DFT results

transition-state theory on rev-vdW-DF2 on r2SCAN+rVV10 geometries gives one H atom on free-standing monolayer 1H-WS2 with two S vacancies, one in each face and as close as they can be (remark: not checked against measurements; only between two bound sites, not for getting free; leaving the opening costs more; rough, by a factor of ten or more; no tunnelling) a log10 of the rate constant in s⁻¹ for crossing the barrier through the sheet from the landing site at 25 °C of 2.6 and a log10 of the rate constant in s⁻¹ for crossing the barrier through the sheet from the landing site at 400 °C of 8.5.

transition-state theory on HSE06-D3(BJ) on r2SCAN+rVV10 geometries predicts that one Ar atom on free-standing graphene with a four-atom hole (one C and its three neighbours) (remark: not checked against measurements; assumes that the spin changes freely; rough, by a factor of ten or more; no tunnelling) has a log10 of the crossing frequency in s⁻¹ through a single pore from the gas at 1 bar, 25 °C of -78.0 and a log10 of the crossing frequency in s⁻¹ through a single pore from the gas at 1 bar, 400 °C of -31.4.

transition-state theory on rev-vdW-DF2 on r2SCAN+rVV10 geometries gives an isolated Cl atom on unsupported monolayer WSe2 (1H phase) with one upper-surface Se vacancy (remark: not checked against measurements; bonds of the sheet break open; the atom probably desorbs more easily than it passes; rough, by a factor of ten or more; no tunnelling) a lg k (s⁻¹) for through-sheet crossing from the site reached on landing from above, 25 °C of -99.4 and a lg k (s⁻¹) for through-sheet crossing from the site reached on landing from above, 400 °C of -37.0.

transition-state theory on HSE06-D3(BJ) on r2SCAN+rVV10 geometries predicts that one H atom on free-standing monolayer h-BN with a four-atom hole (one B and its three neighbours) (remark: not checked against measurements; bonds of the sheet break open; only between two bound sites, not for getting free; leaving the opening costs more; rough, by a factor of ten or more; no tunnelling) has a log10 of the rate constant in s⁻¹ for crossing the barrier through the sheet from the landing site at 25 °C of 8.7 and a log10 of the rate constant in s⁻¹ for crossing the barrier through the sheet from the landing site at 400 °C of 11.2.

transition-state theory on RPBE-D3(0) on r2SCAN+rVV10 geometries predicts that one sulfur atom on suspended defect-free graphene (remark: not checked against measurements; bonds of the sheet break open; the atom probably desorbs more easily than it passes; rough, by a factor of ten or more; no tunnelling) has a log10 of the rate constant in s⁻¹ for crossing the barrier through the sheet from the landing site at 25 °C of -138.5 and a log10 of the rate constant in s⁻¹ for crossing the barrier through the sheet from the landing site at 400 °C of -54.6.

transition-state theory on RPBE-D3(0) on r2SCAN+rVV10 geometries predicts that one N atom on free-standing graphene with a divacancy whose 4 rim atoms are replaced by O (remark: not checked against measurements; bonds of the sheet break open; rough, by a factor of ten or more; no tunnelling) has a log10 of the rate constant in s⁻¹ for crossing the barrier through the sheet from the landing site at 25 °C of -15.4 and a log10 of the rate constant in s⁻¹ for crossing the barrier through the sheet from the landing site at 400 °C of 0.6.

transition-state theory on RPBE-D3(0) on r2SCAN+rVV10 geometries predicts that a defect-free freestanding 1H-MoS2 monolayer with one H atom on it (remark: not checked against measurements; the atom probably desorbs more easily than it passes; rough, by a factor of ten or more; no tunnelling) has a log10 of the rate constant in s⁻¹ for crossing the barrier through the sheet from the landing site at 25 °C of -2.2 and a log10 of the rate constant in s⁻¹ for crossing the barrier through the sheet from the landing site at 400 °C of 6.3.

transition-state theory on r2SCAN+rVV10 gives one S atom on a free-standing trigonal-prismatic (1H) WSe2 monolayer with one missing Se in each face at the closest possible spacing (remark: not checked against measurements; bonds of the sheet break open; only between two bound sites, not for getting free; assumes that the spin changes freely; leaving the opening costs more; rough, by a factor of ten or more; no tunnelling) a log10 of the rate constant in s⁻¹ for crossing the barrier through the sheet from the landing site at 25 °C of -21.7, a log10 k₀ (s⁻¹) for barrier crossing through the sheet from the landing site at 25 °C of 12.7, a log10 of the rate constant in s⁻¹ for crossing the barrier through the sheet from the landing site at 400 °C of -2.5 and a log10 k₀ (s⁻¹) for barrier crossing through the sheet from the landing site at 400 °C of 12.8.

transition-state theory on r2SCAN+rVV10 predicts that one HF molecule on free-standing graphene with a four-atom hole (one C and its three neighbours) (remark: not checked against measurements; assumes that the spin changes freely; rough, by a factor of ten or more; no tunnelling) has a log10 of the crossing frequency in s⁻¹ through a single pore from the gas at 1 bar, 25 °C of -26.6, a base-10 logarithm of the per-pore translocation prefactor in s⁻¹ from the gas phase at 1 bar and 25 °C of 4.4, a log10 of the crossing frequency in s⁻¹ through a single pore from the gas at 1 bar, 400 °C of -9.0 and a base-10 logarithm of the per-pore translocation prefactor in s⁻¹ from the gas phase at 1 bar and 400 °C of 4.7.